Calculated properties

formula	space group	system	functional	remark	result	expt.
As4Ga3In3Sb2	Cm	-	r2SCAN meta-GGA	-	max. Γ phonon freq. (computed cell) 237.0 cm⁻¹; E_mix (ref. InGaSb2 and InGaAs2, both R3m) 17.05 meV/atom	-
ordered TiSTe0.25Se0.75	-	substitutional Cl on the Se site in a sheet, 1 in 9	r2SCAN meta-GGA	doubtful	work function 5.39 eV	-
beta-N4Si3(0001) slab	P6_3/m	4.4 Å film	DFT-LDA	doubtful: it includes the strain energy of another functional's geometry	γ_surf 3.37 J/m^2	N4Si3 (phase not stated): mean surface energy = 1.8 J/m² (clean powder surface)
fergusonite LaNbO4	C2/c	(010) surface, 5.7 Å film	PET-MAD-S 1.6+D3(BJ) (machine-learned potential)	-	γ_surf 1.15 J/m^2	-